gaseous Sb(CF3)2 (name: bis(trifluoromethyl)antimony) was studied in r²SCAN-D4//ωB97X-D3(BJ) (remark: not checked against measurements), where its IE_v equals 9.42 eV, its adiabatic ionization energy (rearranged cation) equals 8.57 eV, its EA (vertical) equals 2.14 eV, its AEA equals 2.33 eV and its VDE of the anion equals 2.44 eV. Within HSE06, V_O defect in amorphous Ga-Zn oxide, Ga/Zn = 2/1 (remark: a learned potential made the glass; probably too shallow; leaves out levels buried in the valence band) is found to have a σ of the occupied KS defect level over sites, charge 0 of 0.37 eV. hydrogen interstitial close to the amorphous HfO2/amorphous InGaZnO4 interface (on the a-HfO2 side, 5.6 Å from interface 2, bonds: 1 O at charge +1, 2 Hf at charge -1, Fermi level at the valence band maximum of a-InGaZnO4, chemical potential from H2 molecules) was studied in r2SCAN (remark: one site in one model; not checked against measurements), where its E^f (q = +1) equals -2.30 eV and its E^f (q = -1) equals 3.32 eV. the gas-phase dissociative ionization e⁻ + GaH3(NMe3) → GaH2(NMe3)⁺ + H + 2 e⁻ was studied in r²SCAN-D4//ωB97X-D3(BJ) (remark: not checked against measurements), where its 0 K thermochemical threshold energy equals 8.89 eV. A Mg substitutional on In paired with a F substitutional on O in c-In2O3 (charge +1, spin 1/2, on the In site with 6 O at a mean 2.18 Å, about C1 symmetry, nucleus: Mg with 5 O at 2.07 to 2.22 Å and 1 F at 2.14 Å, part of the defect, 2.22 Å from the atom with the most spin) was studied in HSE06, where its magnesium-25 quadrupole coupling constant eQV_zz/h equals 7.02 MHz, its asymmetry parameter η equals 0.09, its Voronoi spin population of the atom equals -0.004 electrons, its net s-electron spin within the atom's projector augmented-wave sphere equals -0.001 electrons and its l = 1 component of the spin population in the atom's PAW sphere equals -0.001 electrons. *NHN → *NH + *N over Ru(0001) was studied in rev-vdW-DF2, where its N–N distance at the transition state (breaking bond) equals 1.64 angstrom, its imaginary frequency of the transition state (magnitude, rigid slab) equals 583 cm^-1, its net Bader charge on the adsorbate in the activated complex equals -1.05 e and its zero-point energy correction to the forward activation energy equals -0.07 eV. Within RPBE//rev-vdW-DF2, CH3C(C)(CH3)NH2 on Mo(110) (remark: the same calculation in rev-vdW-DF2 missed its lab check) is found to have an energy of formation from CH4(g), NH3(g) and H2(g) of 3.43 eV. Within HSE06, H at an interstitial site paired with an As substitutional on Si in α-quartz O2Si (charge -1, spin 1/2, about C1 symmetry, nucleus: As with 3 O at 1.87 to 1.98 Å, part of the defect and with the most spin) (remark: this charge is never the stable one; the isotropic part lacks core polarization; in a test radical the isotropic part was over 25% off the all-electron value) is found to have a ⁷⁵As A-tensor principal value closest to zero of -154 MHz, an intermediate-magnitude principal value of the ⁷⁵As hyperfine tensor of -166 MHz and an arsenic-75 hyperfine tensor eigenvalue with the largest absolute value of 706 MHz. boron-doped wurtzite Al0.75Sc0.25N (8.33% of cation sites) ((0001) layer, -2% biaxial strain, one quasi-random Al32Sc12B4N48 structure, lowest polarization-inversion path found with no constraint on the path, 48 formula units) was studied in HSE06 on r²SCAN+rVV10 geometries (remark: not checked against measurements), where its polarisation switching barrier equals 51.4 meV per formula unit. Within LDA, wurtzite AlN with Sc on 25% of the cation sites (stress-free, one quasi-random Al36Sc12N48 cell) is found to have an a-axis lattice parameter of 3.203 angstrom and a c-axis lattice constant of 4.941 angstrom. a near-interface As dangling bond back-bonded to one Al, one Ga and one In in Al2O3/As-terminated In0.5Ga0.5As(001) (1.0 Å into the In0.5Ga0.5As from interface 2, the lower As-terminated (001) face of In0.5Ga0.5As against Al2O3, total charge 0, reaction: As• + H2 → As-H + H) was studied in RPBE (remark: one path at one site in one model; the released atom ends up bonded, not free; no saddle lies above both ends; not checked against measurements), where its E_TS − E_IS equals 0.83 eV. Within r2SCAN, an O atom (bonded to 1 In and 2 Ga; 2.65 Å from the defect) at interstitial H (charge +1; as a hydroxyl; nearest metals Ga at 2.5 Å, In at 2.7 Å, Zn at 2.7 Å, In at 2.9 Å and Ga at 2.9 Å) in In-Ga-Zn oxide (amorphous, 1:2:1 metal atomic ratio) (remark: not checked against measurements; a learned potential made the glass; without the cell's charged background, about 0.2 eV higher per unit of positive charge; with the core hole its sign may differ) is found to have an initial-state chemical shift of the O 1s binding energy from its mean in the defect-free film of 0.18 eV and a ΔE_B(O 1s, initial state) with respect to the same site in the defect-free cell of -0.01 eV. An inhibitor layer of acetic acid (bound by AcOH + OH* → C2H3O2* + H2O) on model native oxide of Cu: Cu2O(100), bridging OH coverage 5.6 per nm² (simulation cell cross-section 1.43 nm²) was studied in r²SCAN+rVV10 (remark: this method missed its lab check on layers' densities and losses), where its stepwise reaction energy per added molecule for a coverage increase from 0 to 0.7 molecules/nm² equals -0.24 eV, its stepwise reaction energy per added molecule for a coverage increase from 0.7 to 1.4 molecules/nm² equals -0.23 eV, its stepwise reaction energy per added molecule for a coverage increase from 1.4 to 2.1 molecules/nm² equals -0.30 eV, its stepwise reaction energy per added molecule for a coverage increase from 2.1 to 2.8 molecules/nm² equals -0.21 eV, its stepwise reaction energy per added molecule for a coverage increase from 2.8 to 3.5 molecules/nm² equals -0.29 eV and its stepwise reaction energy per added molecule for a coverage increase from 3.5 to 4.2 molecules/nm² equals -0.25 eV. Within optB88-vdW//rev-vdW-DF2, the reaction H2O* → OH* + H* on Si-terminated CoSi2(111) precovered with 16.1 Si per nm² (1.12 nm² cell) (remark: the same calculation in rev-vdW-DF2 missed its lab check on clean surfaces' barriers) is found to have a reaction barrier measured from the adsorbed reactant of 0.30 eV, an E_TS − E(separately adsorbed products) of 1.64 eV and an E_TS − E(gas-phase reactant) of 0.11 eV. a free pair of neutral rubidium and yttrium atoms (lowest-energy electronic solution found, classical scattering integral over the repulsive part of the pair potential, energy as E_CM) was studied in scalar-relativistic LDA (remark: not checked against measurements), where its diffusion cross section at 100 eV equals 5.14 Å², its diffusion cross section at 300 eV equals 3.08 Å², its diffusion cross section at 1000 eV equals 1.58 Å² and its diffusion cross section at 3000 eV equals 0.828 Å². An O atom (neighbours Ga at 1.86 Å (which has 3 O), Zn at 2.08 Å (4 O), In at 2.29 Å (6 O), In at 2.47 Å (6 O); 2.44 Å from the defect) at an O vacancy holding one H (charge +1; as H on metal; the missing O was bonded to 1 In and 3 Ga; nearest metals Ga at 1.6 Å, Ga at 2.3 Å, In at 2.4 Å, Ga at 2.5 Å and Ga at 3.1 Å) in In-Ga-Zn oxide (amorphous, 1:3:2 metal atomic ratio) was studied in HSE06 ΔSCF on r²SCAN geometries (remark: not checked against measurements; a learned potential made the glass; without the cell's charged background, about 0.2 eV higher per unit of positive charge), where its ΔE_B(O 1s) with respect to the pristine-film O average equals -0.10 eV. Within optB88-vdW//rev-vdW-DF2, *CH2C(O)CHC(CH2)O → *CH2C(O)CHC(CH)O + *H over Pt(111) (remark: not checked against measurements) is found to have a surface reaction energy ΔE, each adsorbate in its own cell of 0.23 eV. Within r²SCAN + T-matrix and Boltzmann transport, an Er substitutional on Ga in β-Ga2O3 (neutral defects on octahedrally coordinated Ga sites at 1×10²⁰ cm⁻³) (remark: this method missed its lab check; the longest shear waves are probably too slow) is found to have an average phonon-defect relaxation rate 1/τ at 1 THz, mass mismatch only of 0.18 ns⁻¹. Within HSE06 on r²SCAN+rVV10 geometries, antipolar orthorhombic (Pbca) ZrO2 with Al on 6.25% of the cation sites and compensating vacancies on 1.56% of the O sites (clamped to the polar phase's (001) plane at -2% biaxial strain, in its own lowest orientation, one quasi-random Zr30Al2O63 cell) (remark: not checked against measurements) is found to have an energy difference from the polar Pca2_1 film, E − E_film(Pca2_1) of -7.9 meV per formula unit. Bis(ethylcyclopentadienyl)ruthenium adsorbed on a full inhibitor layer of butylphosphonic acid (bound by BuPO3H2 + OH* → PC4H10O3* + H2O; 3.4 per nm²) on amorphous TiO2 film surface with an areal OH density of 4.1/nm² (surface cell area 1.46 nm², p = 10 Pa) was studied in transition-state theory on HSE06-D3(BJ)//r²SCAN+rVV10 (remark: not checked against measurements; one patch of a glass that a learned potential made; with estimated vibrations), where its log10 θ_mol,eq (fractional, non-reactive) at 250 °C equals -6.4. An Al atom (bonded to 2 C and Cl, and to O of the surface) of intact adsorbed AlMe2Cl on am-InGaZnO4 with a surface OH concentration of 6.9 per nm² (adsorbate coverage of 0.86 per nm²) was studied in PBEsol ΔSCF on r²SCAN+rVV10 geometries (remark: its lab check passed, but had no case like this; one small patch, and a learned potential made the glass; the surface is metastable, as it has a lower form; its calibration, in a metal, may not carry over; a bond of the surface opens), where its Al 2p3/2 binding energy (referenced to the vacuum level of the adsorbate-free surface, calibrated to one measured line) equals 78.15 eV. a Ge dangling bond with mixed back-bonding (two O, one Ge) near GeO2-covered Ge(001), model 2 (1.1 Å into the amorphous GeO2 from interface 1, total charge 0, reaction: Ge• + HF → Ge-F + H) was studied in HSE06 (remark: one path at one site in one model; a route with other bond changes is lower; an end point may not be fully relaxed; more than one step, with one saddle converged; the path dips below its start; not checked against measurements), where its E_TS − E_IS equals 1.84 eV. a (001) superlattice of anatase TiO2 and SiO2 (2 and 2 cation planes in turn, stress-free, space group P21/m) was studied in DD-PBE0 on r²SCAN+rVV10 geometries (remark: not checked against measurements), where its calculated energy band gap equals 4.15 eV. a free pair of neutral zinc and antimony atoms (collision: head-on, energy: CM frame, electronic state: lowest found) was studied in scalar-relativistic ωB97M-V (remark: not checked against measurements), where its r_min at 1000 eV equals 0.636 angstrom and its r_min at 3000 eV equals 0.4573 angstrom.